Simulation summary

crystal & case & theory & remark & result \\
\hline
reaction Ru(PhEt)(chd)* → Ru(chd)* + PhEt* on Ru(0001) & PhEt: ethylbenzene, chd: 1,3-cyclohexadiene & optB88-vdW//rev-vdW-DF2 & this method puts whole depositions too far uphill & reaction energy with each species adsorbed separately -2.44 eV \\
the reaction MoN* → Mo* + N* on Mo(110) & - & r2SCAN+rVV10//rev-vdW-DF2 & this method puts whole depositions too far uphill & reaction energy with each species adsorbed separately 0.01 eV \\
α-cristobalite SiO$_{2}$(101) slab with 4.9 single Si–OH groups per square nanometer of surface & reaction O-TaCl4* + H → O-TaCl3* + HCl (ligand's removal by a hydrogen atom; following O-H* + TaCl5 → O-TaCl4* + HCl; the grafted Ta is bonded to one O and one OH of the surface), periodic cell with a 1.63 nm² cross section & rev-vdW-DF2//r2SCAN+rVV10 & not checked against measurements & energy of the separated products relative to the separated reactants -0.73 eV; E(adsorbed products before desorption) − E(separated reactants) -0.79 eV; desorption energy of the gas-phase product 0.06 eV \\